Simulation summary

wurtzite InN (11-20), 7.2 Å thin film
functional: DFT-PBE
ionization energy: 5.33 eV

rhombohedral BiSbSTe2 (space group R3m), two-dimensional structure, 1-layer
functional: DFT-HSE06
remark: doubtful: the step to a band edge, which was taken from another method's bands, may not hold here
ionization energy: 6.45 eV

anatase-type ZrO2 (001), 16.2 Å thin film
functional: PW91
ionization energy: 6.00 eV

Pb3SnTeSSe2, two-dimensional structure
functional: SCAN
remark: doubtful
ionization energy: 4.40 eV

tetragonal ordered W0.5Mo0.5VO5 (space group P-4), two-dimensional structure, 2L
functional: DFT-PBE
ionization energy: 5.86 eV

hexagonal CdS (11-20), 10.5 Å thin film
functional: DFT-PBE
ionization energy: 6.06 eV
experimental value: CdS (P63mc): ionisation energy = 7.21 eV

AlPO4 (space group P21), (001) surface, 13.5 Å film
functional: PBE+D3
ionization energy: 7.82 eV

orthorhombic Al3As2Sb (010) (space group Imm2), 18.8 Å thin film
functional: PBE+D3(BJ)
ionization energy: 4.90 eV

monoclinic ordered In0.5Al0.25Ga0.25P (010) (space group Cm), 10.1 Å thin film
functional: DFT-PBEsol
ionization energy: 5.38 eV

monoclinic In3PAsSb (010) (space group Cm), 6.6 Å thin film
functional: DFT-PBE
ionization energy: 4.89 eV

wurtzite AlN (10-10) (space group P6_3mc), 10.7 Å thin film
functional: r²SCAN+D3(BJ)
ionization energy: 5.80 eV
experimental value: AlN (P63mc): ionisation energy = 9.5 eV (air-exposed epitaxial film, unchanged after sputter and anneal, synchrotron ARUPS)

θ-Al2O3 (100), 17.2 Å thin film
functional: DFT-PBE
ionization energy: 6.81 eV

hexagonal CdCaGeP2 (11-20) (space group P6_3mc), 5.9 Å thin film
functional: DFT-r2SCAN
ionization energy: 4.80 eV

orthorhombic InLiSe2 (010), 17.1 Å thin film
functional: PBE0@PBE
ionization energy: 7.05 eV

rhombohedral ordered CuIn0.5Al0.5O2 (11-20) (space group R-3m), 4.6 Å thin film
functional: RPBE+D3
ionization energy: 4.32 eV

rutile SnO2 (space group P42/mnm), (100) surface, 4.8 Å film
functional: DFT-PBEsol
ionization energy: 8.07 eV
experimental value: SnO2 (P42/mnm): ionisation energy = 8.6 eV